Simulation summary

formula  space group  case  functional  remark  result
IrAl₃  P6₃/mmc  unsupported Ø 0.63 nm nanowire with [0001] axial orientation, made, 16 atoms/cell, cell formula Al₁₂Ir₄, 300 K, I ∥ wire axis  r²SCAN  not checked against measurements; partly reconstructed from the ideal cut; gapped, so only thermal carriers conduct and the value is very unsure; another spin state competes  ballistic conductance 0.944 G₀; Sharvin conductance per unit area 0.232 ×10¹⁵ S/m²; ballistic G/A as a fraction of the bulk value 0.696; conductivity normalised by its bulk value at the same constant τ 0.443
WC (tungsten carbide)  P6̄m2  unsupported Ø 1.59 nm nanowire with [0001] axial orientation, made, 54 atoms/cell, cell formula W₂₇C₂₇, 300 K, I ∥ wire axis  r²SCAN  not checked against measurements; magnetic here, unlike the bulk, perhaps spuriously; functionals differ widely on its moments  ballistic conductance at E − EF = -0.2 eV 14.4 G₀; ballistic conductance at E − EF = -0.1 eV 12.1 G₀; ballistic conductance at E − EF = +0.1 eV 12.7 G₀; ballistic conductance at E − EF = +0.2 eV 16.0 G₀
PdSi (palladium monosilicide)  Pnma  unsupported Ø 0.73 nm nanowire with [100] axial orientation, made, 16 atoms/cell, cell formula Pd₈Si₈, 300 K, I ∥ wire axis  PBEsol + non-self-consistent spin-orbit coupling on rescaled r2SCAN geometries  not checked against measurements; partly reconstructed from the ideal cut  ballistic conductance 3.59 G₀; Sharvin conductance per unit area 0.664 ×10¹⁵ S/m²; ballistic G/A as a fraction of the bulk value 1.11; conductivity normalised by its bulk value at the same constant τ 0.515
Al₃Sc (scandium trialuminide)  Pm3̄m  unsupported Ø 2.03 nm nanowire with [110] axial orientation, made, 110 atoms/cell, cell formula Al₈₂Sc₂₈, 300 K, I ∥ wire axis  RPBE on rescaled r2SCAN geometries  not checked against measurements; a slightly lower magnetic state may exist  ballistic conductance 13.1 G₀; Sharvin conductance per unit area 0.304 ×10¹⁵ S/m²; ballistic G/A as a fraction of the bulk value 0.542; conductivity normalised by its bulk value at the same constant τ 0.179
Ni2Si  Pnma  free-standing 0.76 nm diameter [001] nanowire, 30 atoms per repeat, as Ni20Si10, 300 K, current along the wire  RPBE on rescaled r2SCAN geometries  not checked against measurements  ballistic conductance at E − EF = -0.2 eV 3.29 G₀; ballistic conductance at E − EF = -0.1 eV 3.08 G₀; ballistic conductance at E − EF = +0.1 eV 2.85 G₀; ballistic conductance at E − EF = +0.2 eV 3.09 G₀
Ta₂Si (ditantalum silicide)  I4/mcm  unsupported Ø 0.49 nm nanowire with [001] axial orientation, made, 6 atoms/cell, cell formula Ta₄Si₂, 300 K, I ∥ wire axis  PBEsol + non-self-consistent spin-orbit coupling on rescaled r2SCAN geometries  not checked against measurements; very sensitive to the Fermi level; run without spin, though it may be magnetic  ballistic conductance 1.09 G₀; Sharvin conductance per unit area 0.449 ×10¹⁵ S/m²; ballistic G/A as a fraction of the bulk value 1.39; conductivity normalised by its bulk value at the same constant τ 0.750
NbSi₂ (niobium disilicide)  P6₂22  unsupported Ø 0.58 nm nanowire with [101̄0] axial orientation, made, 15 atoms/cell, cell formula Nb₅Si₁₀, 300 K, I ∥ wire axis  PBEsol + non-self-consistent spin-orbit coupling on rescaled r2SCAN geometries  not checked against measurements; partly reconstructed from the ideal cut  ballistic conductance at E − EF = -0.2 eV 0.139 G₀; ballistic conductance at E − EF = -0.1 eV 0.879 G₀; ballistic conductance at E − EF = +0.1 eV 0.855 G₀; ballistic conductance at E − EF = +0.2 eV 1.08 G₀
Re  P63/mmc  free-standing 0.74 nm diameter [2-1-10] nanowire, 8 atoms per repeat, 300 K, current along the wire  RPBE on rescaled r2SCAN geometries  not checked against measurements; partly reconstructed from the ideal cut  ballistic conductance 7.26 G₀; Sharvin conductance per unit area 1.30 ×10¹⁵ S/m²; ballistic G/A as a fraction of the bulk value 1.18; conductivity normalised by its bulk value at the same constant τ 1.12